Computed values

amorphous oxide with a metal composition of In:Ga:Zn = 4:1:1, metal with a share of the trapped electrons at an O vacancy holding one H (charge -1; with two electrons trapped on metals) by HSE06 on r2SCAN geometries (remark: such values missed their lab check, which had only other elements; a learned potential made the glass; most sites may ionize in a larger cell; some sites aren't minima in HSE06; some sites include a lasting rearrangement of the glass; most sites are probably less stable than at charge +1) => mean absolute nuclear quadrupole coupling constant C_Q of indium-115 across 33 sites where that atom is indium 254 MHz, min. absolute ¹¹⁵In QCC (C_Q, 33 In sites) 117 MHz, largest ¹¹⁵In NMR quadrupolar coupling magnitude C_Q among 33 sites where the atom in question is indium 430 MHz, standard deviation (1σ) of the magnitude of the ¹¹⁵In quadrupolar coupling constant C_Q over 33 In sites 70 MHz, unsigned ¹¹⁵In QCC (C_Q), avg. of the 5 sites with In–O CN of 3 270 MHz, unsigned ¹¹⁵In QCC (C_Q), avg. of the 18 sites with In–O CN of 4 266 MHz
amorphous oxide with a metal composition of In:Ga:Zn = 3:2:1, metal with a share of the trapped electrons at an O vacancy (charge 0) by LAK on r2SCAN geometries (remark: such values missed their lab check, which had only other elements; a learned potential made the glass; some sites may ionize in a larger cell; some sites aren't minima in HSE06; some sites include a lasting rearrangement of the glass) => mean absolute nuclear quadrupole coupling constant C_Q of indium-115 across 28 sites where that atom is indium 224 MHz, min. absolute ¹¹⁵In QCC (C_Q, 28 In sites) 95 MHz, largest ¹¹⁵In NMR quadrupolar coupling magnitude C_Q among 28 sites where the atom in question is indium 388 MHz, standard deviation (1σ) of the magnitude of the ¹¹⁵In quadrupolar coupling constant C_Q over 28 In sites 80 MHz, unsigned ¹¹⁵In QCC (C_Q), avg. of the 5 sites with In–O CN of 3 313 MHz, unsigned ¹¹⁵In QCC (C_Q), avg. of the 14 sites with In–O CN of 4 211 MHz
a-InGaO (In:Ga = 3:1), metal with a share of the trapped electrons at interstitial H (charge -1; with two electrons trapped on metals) by HSE06 on r2SCAN geometries (remark: such values missed their lab check, which had only other elements; a learned potential made the glass; most sites may ionize in a larger cell; some sites aren't minima in HSE06; most sites include a lasting rearrangement of the glass; most sites are probably less stable than at charge +1) => mean absolute nuclear quadrupole coupling constant C_Q of indium-115 across 48 sites where that atom is indium 280 MHz, min. absolute ¹¹⁵In QCC (C_Q, 48 In sites) 64 MHz, largest ¹¹⁵In NMR quadrupolar coupling magnitude C_Q among 48 sites where the atom in question is indium 594 MHz, standard deviation (1σ) of the magnitude of the ¹¹⁵In quadrupolar coupling constant C_Q over 48 In sites 105 MHz, unsigned ¹¹⁵In QCC (C_Q), avg. of the 11 sites with In–O CN of 3 365 MHz, unsigned ¹¹⁵In QCC (C_Q), avg. of the 24 sites with In–O CN of 4 276 MHz
amorphous oxide with a metal composition of In:Ga:Zn = 1:2:1, metal with a share of the trapped electrons at an O vacancy holding one H (charge -1; with two electrons trapped on metals) by LAK on r2SCAN geometries (remark: such values missed their lab check, which had only other elements; a learned potential made the glass; some sites may ionize in a larger cell; some sites aren't minima in HSE06; some sites include a lasting rearrangement of the glass; most sites are probably less stable than at charge +1) => mean absolute nuclear quadrupole coupling constant C_Q of indium-115 across 22 sites where that atom is indium 320 MHz, min. absolute ¹¹⁵In QCC (C_Q, 22 In sites) 105 MHz, largest ¹¹⁵In NMR quadrupolar coupling magnitude C_Q among 22 sites where the atom in question is indium 495 MHz, standard deviation (1σ) of the magnitude of the ¹¹⁵In quadrupolar coupling constant C_Q over 22 In sites 86 MHz, unsigned ¹¹⁵In QCC (C_Q), avg. of the 3 sites with In–O CN of 3 292 MHz, unsigned ¹¹⁵In QCC (C_Q), avg. of the 13 sites with In–O CN of 4 351 MHz